compound	system	theory	remark	result
GeH$_{3}$-SiH$_{3}$ + ClO⁻ reaction in aqueous solution (Ge–Si bond oxidation, SiGe cluster model)	+3 explicit H2O, 1 M etchant, 1-step oxidation	ωB97M-V/SMD//B3LYP-D4	this method missed its lab check	Gibbs energy of the reactant complex relative to the separated reactants (25 °C) 30.5 kJ/mol; Gibbs energy of the transition state relative to the separated reactants (Ge-O forms, Si-O forms, Ge-Si breaks and O-Cl breaks, 25 °C) 61.9 kJ/mol; Gibbs energy of the product complex relative to the separated reactants (25 °C) -375.7 kJ/mol
aqueous cleavage of the Si-H bond of SiH-H on an edge of a ten-atom cage cut from silicon and capped with H, as on a (100) face (a cluster model of silicon) by HF2⁻ with NH4⁺	1 M pre-complexed etchant, +3 explicit H2O, associative route	ωB97M-V/C-PCM//B3LYP-D4	this method missed its lab check	Gibbs energy of the reactant complex relative to the separated reactants (25 °C) 46.0 kJ/mol; Gibbs energy of the first transition state relative to the separated reactants (Si-F forms and 2 H transfers, 25 °C) 84.6 kJ/mol; Gibbs energy of the intermediate relative to the separated reactants (adduct, 25 °C) 70.1 kJ/mol; Gibbs energy of the second transition state relative to the separated reactants (Si-H breaks and H transfer, 25 °C) 90.6 kJ/mol; Gibbs energy of the product complex relative to the separated reactants (25 °C) -5.5 kJ/mol
Ge–Ge bond oxidation in GeH$_{2}$(OH)-GeH$_{3}$ (a germanium cluster model) by H$_{2}$SO$_{5}$ in aqueous solution	extra explicit H2O: 3, etchant: 1 M and preassociated, oxidation: multistep	r²SCAN-D4/SMD//B3LYP-D4	this method missed its lab check	Gibbs energy of the reactant complex relative to the separated reactants (25 °C) 1.9 kJ/mol; Gibbs energy of the first transition state relative to the separated reactants (Ge-O forms, 25 °C) 29.7 kJ/mol; Gibbs energy of the first intermediate relative to the separated reactants (adduct, 25 °C) 19.4 kJ/mol; Gibbs energy of the second transition state relative to the separated reactants (H transfer, 25 °C) 15.5 kJ/mol; Gibbs energy of the second intermediate relative to the separated reactants (adduct, 25 °C) 9.7 kJ/mol; Gibbs energy of the third transition state relative to the separated reactants (2 Ge-O bonds form, Ge-Ge breaks, O-O breaks and H transfer, 25 °C) 59.1 kJ/mol
HCl attack on an In(NH$_{2}$)$_{2}$(NH$_{3}$)-NHIn(NH$_{2}$)$_{2}$(NH$_{3}$) cluster representing InN with In–N bond rupture in aqueous medium	via initial addition of the incoming ligand to the metal, 1 M etchant as a preformed complex, 3 added explicit waters	ωB97M-V/SMD//B3LYP-D4	this method missed its lab check; includes the metal's uptake of water; the metal may hold too few waters; forms with a further bridge, which can be much lower, were left out	Gibbs energy of the reactant complex relative to the separated reactants (25 °C) -293.5 kJ/mol; Gibbs energy of the first transition state relative to the separated reactants (In-Cl forms, 25 °C) -274.3 kJ/mol; Gibbs energy of the intermediate relative to the separated reactants (with the bond whole and a new group other than water on the metal, 25 °C) -282.6 kJ/mol; Gibbs energy of the second transition state relative to the separated reactants (In-N breaks, 25 °C) -228.6 kJ/mol; Gibbs energy of the product complex relative to the separated reactants (25 °C) -255.6 kJ/mol
the aqueous cleavage of the Si-N bond of Si(OSiH3)(NH2)2-NHSiH3 (a cluster model of silicon oxynitride) by H2F3⁻	3 further explicit waters, etchant at 1 mol/L, associative path	PBE0-D3(BJ)/SMD//B3LYP-D4	this method missed its lab check	Gibbs energy of the reactant complex relative to the separated reactants (25 °C) 10.5 kJ/mol; Gibbs energy of the first transition state relative to the separated reactants (Si-F forms, 25 °C) 31.3 kJ/mol; Gibbs energy of the first intermediate relative to the separated reactants (adduct, 25 °C) -29.7 kJ/mol; Gibbs energy of the second transition state relative to the separated reactants (H transfer, 25 °C) -20.9 kJ/mol; Gibbs energy of the second intermediate relative to the separated reactants (adduct, 25 °C) -42.4 kJ/mol; Gibbs energy of the third transition state relative to the separated reactants (Si-F forms, 25 °C) 1.0 kJ/mol
aqueous cleavage of the Si-O bond of Si(OH)3-OPO(OH)2 (a cluster model of phosphosilicate glass) by HF with HCl	1 M pre-complexed etchant, +3 explicit H2O, associative route	r²SCAN-D4/SMD//B3LYP-D4	this method missed its lab check	Gibbs energy of the reactant complex relative to the separated reactants (25 °C) -19.8 kJ/mol; Gibbs energy of the first transition state relative to the separated reactants (Si-F forms and H transfer, 25 °C) 19.3 kJ/mol; Gibbs energy of the intermediate relative to the separated reactants (adduct, 25 °C) -28.6 kJ/mol; Gibbs energy of the second transition state relative to the separated reactants (Si-O breaks, 25 °C) -10.1 kJ/mol; Gibbs energy of the product complex relative to the separated reactants (25 °C) -37.7 kJ/mol
wet-etch step in which aqueous HF$_{2}$⁻ breaks the Ti-O bond of the TiO$_{2}$ cluster model Ti(OH)$_{3}$-OTi(OH)$_{3}$	plus 2 explicit H2O, etchant conc. 1 M, route beginning with attachment of the incoming group to the metal	ωB97M-V/SMD//B3LYP-D4	this method missed its lab check; includes the metal's uptake of water; the metal may hold too few waters; forms with a further bridge, which can be much lower, were left out	Gibbs energy of the reactant complex relative to the separated reactants (25 °C) 0.4 kJ/mol; Gibbs energy of the first transition state relative to the separated reactants (Ti-F forms and H transfer, 25 °C) 9.5 kJ/mol; Gibbs energy of the first intermediate relative to the separated reactants (with the bond whole and a new group other than water on the metal, 25 °C) -29.4 kJ/mol; Gibbs energy of the second transition state relative to the separated reactants (Ti-F forms, 25 °C) -11.7 kJ/mol; Gibbs energy of the second intermediate relative to the separated reactants (with the bond whole and a new group other than water on the metal, 25 °C) -49.9 kJ/mol; Gibbs energy of the third transition state relative to the separated reactants (Ti-O breaks, 25 °C) -10.1 kJ/mol
aqueous oxidation of the Ge-Si bond in GeH$_{2}$(OH)-SiH$_{3}$, a cluster model of SiGe, by peracetic acid with HF	extra explicit H2O: 3, etchant: 1 M and preassociated, oxidation: multistep	r²SCAN-D4/SMD//B3LYP-D4	this method missed its lab check	Gibbs energy of the reactant complex relative to the separated reactants (25 °C) 12.7 kJ/mol; Gibbs energy of the first transition state relative to the separated reactants (Si-O forms, 25 °C) 82.4 kJ/mol; Gibbs energy of the intermediate relative to the separated reactants (with the bond whole, 25 °C) 48.3 kJ/mol; Gibbs energy of the second transition state relative to the separated reactants (Ge-O forms, Ge-Si breaks, O-O breaks and 3 H transfers, 25 °C) 41.0 kJ/mol; Gibbs energy of the product complex relative to the separated reactants (25 °C) -427.9 kJ/mol